First-principles data

PBEsol run on Mo3CsS3 (#176), Sb-on-Mo substitution (Sb_Mo), 1/12 substitution finished: total magnetic moment per cell = 0.999 μ_B, largest local spin magnetic moment μ_spin = 0.185 μ_B
r²SCAN run on breyite (CaSiO3) (P-1), Zr substituting for Ca (site 2 of 3), 1 in 6 finished: total magnetic moment per cell = 1.999 μ_B